{"formula": "O vacancy near the amorphous La₂O₃/amorphous SiO₂ interface", "case": "site with 3 La and 1 Si neighbors in amorphous La₂O₃, 0.8 Å away from interface 2", "xc": "HISS", "remark": "one site in one model; the defect moves or rebonds away from this site; not converged with the cell's size; the same calculation in HSE06 missed its lab check", "transition level above valence band of amorphous La2O3 (+1/0) [eV]": 2.74}